DFT results

Ba4CoNbO8(111) surface in #65, top layer O, then 2 Ba; r2SCAN+U; isotropic surface stress f (tensile positive) 0.6 N/m
Rh2TiAl(001) surface in #139, top layer a half-occupied layer of Rh, then TiAl; r2SCAN meta-GGA; isotropic surface stress f (tensile positive) 1.5 N/m
CaAuSb(10-10) surface in #186, top layer a half-occupied layer of Ca, then AuSb; r2SCAN meta-GGA; isotropic surface stress f (tensile positive) -0.6 N/m
TaNiP(210) surface in #62, top layer P, then Ta; r2SCAN meta-GGA; isotropic surface stress f (tensile positive) 3.8 N/m
K3Ho(PO4)2(100) surface in #11, top layer a half-occupied layer of K, then O; r2SCAN meta-GGA; isotropic surface stress f (tensile positive) 0.2 N/m
La3ZnO(110) surface in #74, top layer a half-occupied layer of O, then La; r2SCAN+rVV10; isotropic surface stress f (tensile positive) 0.5 N/m
YbB6(110) surface in #221, top layer a half-occupied layer of YbB2, then 2 B; r2SCAN meta-GGA; isotropic surface stress f (tensile positive) 0.2 N/m
SrMn2Sb2(10-12) surface in #164, top layer Sb, then Mn; r2SCAN+rVV10; isotropic surface stress f (tensile positive) -0.2 N/m
ScRhSi(101) surface in #62, top layer Sc2Si, then Rh; r2SCAN meta-GGA; isotropic surface stress f (tensile positive) 0.4 N/m
ErIrGa(100) surface in #62, top layer Er, then Ga; r2SCAN meta-GGA; isotropic surface stress f (tensile positive) 1.9 N/m
Sr13Rh2(10-3) surface in #2, top layer Sr, then Sr11Rh2; r2SCAN meta-GGA; isotropic surface stress f (tensile positive) 0.3 N/m
TiNi2Cu in Pmmn, (001) surface, ending in 2 Ni over Cu; r2SCAN meta-GGA; isotropic surface stress f (tensile positive) 1.5 N/m